| Compound | System | Functional | Remark | Result |
|---|---|---|---|---|
| an Al vacancy near the interface of Al2O3 on Al0.25Ga0.75N(0001) | 0.8 Å into the Al0.25Ga0.75N from interface 1, the Ga face, (0001), of Al0.25Ga0.75N against Al2O3, at a site bonded to 3 N + 1 O | hybrid DFT (HSE06) | one site in one model; a metastable level; includes a wider rearrangement of the stack; not converged with the cell's size; a broken-symmetry spin state; this method missed its lab check | +1/0 trap level above the Al₀.₂₅Ga₀.₇₅N valence band edge 2.55 eV; energy from the +1/0 defect transition level up to the Al₀.₂₅Ga₀.₇₅N CBM 1.17 eV; E_t − E_v (+1/0), a-Al₂O₃ 2.77 eV; E_C − E_t (+1/0, a-Al₂O₃) 2.67 eV |
| Al_Si near the SiO₂/Al₀.₂₅Ga₀.₇₅N heterointerface on the polar faces | 5.7 Å into the amorphous SiO2 from interface 2, the N face, (000-1), of Al0.25Ga0.75N against SiO2, at a site bonded to 4 O | DFT (r2SCAN) | one site in one model; one charge is only metastable; the same calculation in HSE06 missed its lab check | +1/0 trap level above the Al₀.₂₅Ga₀.₇₅N valence band edge -0.55 eV |
| O_N near the Si₃N₄/Al₀.₂₅Ga₀.₇₅N heterointerface on the polar faces | 4.1 Å into the Al0.25Ga0.75N from interface 1, the metal face, (0001), of Al0.25Ga0.75N against Si3N4 | TASK | one site in one model; a metastable level in HSE06; the same calculation in HSE06 missed its lab check | +1/0 trap level above the Al₀.₂₅Ga₀.₇₅N valence band edge 3.67 eV; 0/-1 trap level above the Al₀.₂₅Ga₀.₇₅N valence band edge 3.56 eV |